Calculated properties

Compound	Symmetry	System	Theory	Remark	Specific surface energy [J/m2]
tetragonal Hg2Cd2ZnSe5(001) slab	I-4m2	-	DFT-r2SCAN	may be polar	1.2
Ag2HgSnTe2S2	C2	(110) surface	r²SCAN+rVV10	-	0.4
TiCo4Be3	P4/mmm	(111) surface, no spin	DFT-r2SCAN	-	3.0
tetragonal La3BiCu2O8(001) slab	P4mm	-	DFT-r2SCAN	-	0.6